DFT results

Crystal & Symmetry & Theory & Electron effective mass [electron masses] \\
\hline
monoclinic Rb$_{5}$IO$_{6}$ & No. 12 & r²SCAN & 0.48 \\
cubic Mn$_{15}$O$_{20}$Br$_{6}$ & No. 225 & r2SCAN+U & 7.50 \\
rhombohedral Cs$_{3}$Cu$_{3}$P$_{2}$ (cesium copper phosphide) & No. 166 & r2SCAN+rVV10 & 0.52 \\
cubic BaGe$_{2}$S$_{5}$ & No. 227 & r2SCAN+rVV10 & 1.20 \\